intermetallic HfCo4Ga (F-43m) | r²SCAN | ε′(633 nm) -2.5 | imaginary part of the dielectric function at 633 nm 33
Tb2RuB6 (terbium ruthenium boride) (Pbam) | r²SCAN | ε′(633 nm) 14 | imaginary part of the dielectric function at 633 nm 17
intermetallic LaAuAl6 (P4/mmm) | r²SCAN | ε′(633 nm) 2.5 | imaginary part of the dielectric function at 633 nm 23
TaVGe4 (C2/m) | r²SCAN | ε′(633 nm) 9.2 | imaginary part of the dielectric function at 633 nm 24